DFT results

Within HSE, neutral antisite selenium on the tellurium sublattice (Se_Te) in a sheet of Mo₂Se₃Te (simulation box of 36 atoms) (remark: doubtful) is found to have an electron affinity χ of 3.96 eV.
Zr2MoSi6 in C222 was studied in HSE, where its density of states N(E) averaged over approximately EF ± 0.4 eV equals 0.216 states/eV per atom.
Within GGA-PBEsol, substitutional arsenic on the magnesium site (As_Mg) (6-fold site) in tetragonal Mg₂TiO₄ (1 of 8 replaced) is found to have a total spin moment ms of the cell of 1 μ_B and a maximum local spin moment of 0.319 μ_B.
Within GGA-PBEsol, the orthorhombic Cd₂HgTe₃ (110) surface in Cmc2₁, orthorhombic (film 13.8 angstroms in thickness) is found to have an ionization potential of 5.20 eV.
monoclinic MnFe₂Ni₃ in C2/m, monoclinic was studied in LDA, where its net magnetic moment μ equals 1.65 Bohr magnetons per atom.
the orthorhombic Ca₂Au₃Al₄Si₂ (110) surface in Cmmm, orthorhombic (film 12.2 angstroms in thickness) was studied in GGA-PBEsol (remark: doubtful), where its density of states N(E) averaged over approximately EF ± 0.2 eV equals 0.393 states/eV per atom.
the tetragonal Y₅AuTe₄ (001) surface in I4/m, tetragonal (film 6.1 angstroms in thickness) was studied in HSE (remark: doubtful: it includes the strain energy of another functional's geometry), where its surface energy γ equals 0.51 J m⁻².
tetragonal CaScTaIr₂ in I4̄m2, tetragonal was studied in r2SCAN+rVV10, where its ΔHf equals -0.64 eV per atom.
Within WC, tetragonal MgMoO₄ in P4/nbm, tetragonal is found to have an electron band mass of 1.28 m0.
the trigonal SrCoAsO₆ (112̄0) surface in P312, trigonal (film 4.9 angstroms in thickness) was studied in r²SCAN, where its maximum local spin moment equals 1.162 μ_B.
the orthorhombic BaSrCdAs₂ (100) surface in Cmc2₁, orthorhombic (film 4.5 angstroms in thickness) was studied in r2SCAN+D3(BJ)-ATM, where its electron affinity χ equals 1.46 eV.
Substitutional bismuth on the hafnium site (Bi_Hf) in rhombohedral CaLa₂HfO₆ in R3, rhombohedral (1 of 4 replaced) was studied in WC (remark: doubtful: it includes the strain energy of another functional's geometry), where its energy of substitution equals 8.77 eV.